| Formula | Symmetry | Case | Functional | Remark | Result |
|---|---|---|---|---|---|
| CuAu3Re | C2/c | -3% biaxial strain in the (100) plane, other dimensions held | N12 | - | density of electronic states g(E) within roughly 0.2 eV on either side of the Fermi level 0.968 states/eV per atom; maximum spin magnetic moment on a single atom 0.000 μB |
| ZrCa2O2Se2 | I4/mmm | - | SevenNet-0 (machine-learned potential) | - | enthalpy of formation -2.43 eV/atom |
| Ni3Cu3V2 | Pmmm | +3.6% uniaxial strain along [010] | PBEsol | - | density of electronic states g(E) within roughly 0.2 eV on either side of the Fermi level 1.269 states/eV per atom; spin polarisation of the electronic states near the Fermi level 75.68 %; maximum spin magnetic moment on a single atom 1.587 μB; strain energy per atom 3.416 meV/atom; longitudinal stress in uniaxial tension (+) or compression (−) 3.121 GPa |
| HfV3O6 | R-3 | -2.4% biaxial strain in the (0001) plane | PBEsol | - | volume 11.4 Å^3/atom |
| IrUGe2 | Immm | - | PBEsol | - | enthalpy of formation -0.40 eV/atom |
| InCo2Mn | Fm-3m | - | PET-OMat-S (machine-learned potential) | - | volume 13.3 Å^3/atom |
| ordered Y2PTe0.25Se0.75 | Imm2 | at 2 GPa | r²SCAN | - | volume 23.7 Å^3/atom |
| Sn4CuPd | P4/mmm | -0.75% uniaxial strain along [001] | PBEsol | - | density of electronic states g(E) within roughly 0.2 eV on either side of the Fermi level 0.346 states/eV per atom; strain energy per atom 0.377 meV/atom; longitudinal stress in uniaxial tension (+) or compression (−) -0.611 GPa |
| PtTi3S8 | R-3m | +3% biaxial strain in the (0001) plane | HSE06+D3 | - | volume 20.6 Å^3/atom |
| Ga3Co2Mn | P4/mmm | on the lattice of MnCo2Al3 | PBEsol | - | computed band gap 0.00 eV |
| Sn2Si6C7Ge | R3m | - | PET-OMAD-S (machine-learned potential) | - | lowest optical phonon frequency at Γ (imaginary shown as negative) 59.52 cm-1 |
| In5AlAs4Sb2 | Pmm2 | +5.4% shear strain between [010] and [100] | M11 | - | computed lowest direct band-gap energy E_dir 4.329 eV |
| Ga4N3P | R3m | - | MS0 | - | enthalpy of formation -0.28 eV/atom |
| Li8Si | I4/mmm | - | PBEsol | doubtful: the k-mesh, or the interpolation on it, may be too coarse | density of electronic states g(E) within roughly 0.2 eV on either side of the Fermi level 0.318 states/eV per atom |
| Li2KICl2 | I-42m | on the lattice of Li2TlICl2 | r²SCAN | - | computed lowest direct band-gap energy E_dir 5.173 eV |
| NiPdBa2Sb2 | P-6m2 | - | GAM | - | volume 31.2 Å^3/atom |
| Ni2BaGe | P63/mmc | - | SevenNet-l3i5 (machine-learned potential) | - | volume 21.2 Å^3/atom |
| Ga2CuIr2FeTi2 | P-4m2 | -1.5% biaxial strain in the (001) plane | AM05 | - | net magnetization 0.00 Bohr magnetons per atom |
| V3TiTe8 | R-3m | spins parallel | LDA | doubtful | volume 23.9 Å^3/atom |
| BaSeCl | Immm | - | HLE16 | doubtful | electron effective mass 0.58 m0 |
| Ni5Fe4 | I4/m | at 10 GPa | r²SCAN | - | net magnetization 1.60 Bohr magnetons per atom |
| Ag3Ni4Co | Cmm2 | on the lattice of CoNi4Cu3 | PBEsol+DMFT | - | largest persistent d-electron local moment in the paramagnet 1.123 μB; largest equal-time local magnetic moment of any d shell 1.658 μB; quasi-particle mass in units of the bare band mass 2.427 |
| Zn2PbSeTe2 | P3m1 | at 2 GPa | HSE06 | - | computed lowest direct band-gap energy E_dir 1.258 eV |
| ordered Ba2HgAs0.5P1.5 | P1 | P1 order with 44% unlike pairs | MACE-MPA-0 (machine-learned potential) | - | enthalpy of formation -0.81 eV/atom |